First-principles data

formula  symmetry  functional  energy of formation [eV per atom]
Te8S  C2, No. 5  PBEsol  0.01